r²SCAN+rVV10 predicts that a Zr atom (bonded to 4 N, and to 3 N of the surface) of intact adsorbed Zr(NMe2)4 on clean β-Si<sub>3</sub>N<sub>4</sub>(0001) surface (coverage 0.67 per nm²) (remark: the surface is metastable, as it has a lower form; partly dissociated, with a bond stretched by over 18%) has a length of the shortest zirconium–nitrogen bond of 2.13 Å, a length of the longest zirconium–nitrogen bond of 2.50 Å, a closest Zr–N contact distance to the surface of 2.36 Å, a max. Zr-N bond length (adsorbate-substrate) of 2.42 Å and a height along the surface normal, measured from the adsorbate-free slab's topmost heavy atom of 1.1 Å.